Simulation summary

r2SCAN on r2SCAN+rVV10 geometries run on amorphous Al2O3 with 7.2 F per nm², intact adsorbed CO, coverage 0.90 per nm² (remark: one small patch, and a learned potential made the glass; the surface is metastable, as it has a lower form) finished: shift of the vacuum level by the adsorbate (relative to the adsorbate-free surface) = -0.43 eV
r2SCAN on r2SCAN+rVV10 geometries run on non-crystalline SiO2 carrying 4.1 fluorine atoms per nm² of surface, intact adsorbed HfCl4, coverage 0.69 per nm² (remark: one small patch, and a learned potential made the glass; the surface is metastable, as it has a lower form) finished: shift of the vacuum level by the adsorbate (relative to the adsorbate-free surface) = 0.07 eV
r2SCAN on r2SCAN+rVV10 geometries run on hydroxylated monoclinic HfO2(-111), with 2.3 terminal OH and 2.3 bridging OH per nm², adsorbed product of the step O-H* + Ru(EtCp)2 → O-Ru(EtCp)* + EtCpH, coverage 0.76 per nm² (remark: the product may have lower forms) finished: shift of the vacuum level by the adsorbate (relative to the adsorbate-free surface) = -0.43 eV
r2SCAN on r2SCAN+rVV10 geometries run on H/Si(100)-(2×1) (1 ML, one H per dimer atom), reacted EtCOOH (inserted into a surface Si-Si bond), coverage 0.85 per nm² (remark: other products may be lower) finished: shift of the vacuum level by the adsorbate (relative to the adsorbate-free surface) = -0.47 eV
r2SCAN on r2SCAN+rVV10 geometries run on hydroxylated anatase TiO2(001) at a terminal OH coverage of 4.7 nm⁻², reacted SiMe3(NMe2) (turned into C5H16NSi (with H from the slab, with no bond to the surface)), coverage 0.78 per nm² (remark: the real surface's full reconstruction is left out; other products may be lower) finished: shift of the vacuum level by the adsorbate (relative to the adsorbate-free surface) = -1.62 eV
r2SCAN on r2SCAN+rVV10 geometries run on NH2/NH-terminated a-Si3N4 (4.3 NH2 nm⁻², 4.3 NH nm⁻²), reacted NF3 (split into N2 (with N from the slab, with no bond to the surface), 2 × F (on Si) and HF (with H from the slab, with no bond to the surface)), coverage 0.86 per nm² (remark: one small patch, and a learned potential made the glass; the surface is metastable, as it has a lower form; other products may be lower) finished: shift of the vacuum level by the adsorbate (relative to the adsorbate-free surface) = 0.86 eV
r2SCAN on r2SCAN+rVV10 geometries run on amorphous InGaZnO4 surface with OH at an areal density of 6.9 nm⁻², reacted AlEt3 (split into C4H10Al (on O) and C2H5 (on Ga)), coverage 0.86 per nm² (remark: one small patch, and a learned potential made the glass; the surface is metastable, as it has a lower form; other products may be lower) finished: shift of the vacuum level by the adsorbate (relative to the adsorbate-free surface) = -0.22 eV
r2SCAN on r2SCAN+rVV10 geometries run on bare monoclinic ZrO2(-111), reacted XeF2 (split into Xe (on Zr) and 2 × F (on Zr)), coverage 0.75 per nm² (remark: other products may be lower) finished: shift of the vacuum level by the adsorbate (relative to the adsorbate-free surface) = 0.38 eV